rhombohedral ordered Ge2.5Si0.5N4 (R-3m) by DFT (PBEsol) => hole mass (harmonic mean over directions) 0.744 m_e